Computed values

At the HSE06 level, the point defect Mn_Cd in wurtzite cadmium sulfide [P6_3mc] shows a d_min(Mn–S), q = 0 of 2.45 Å and a Mn dopant offset from the lattice site at q = 0 of 0.02 Å.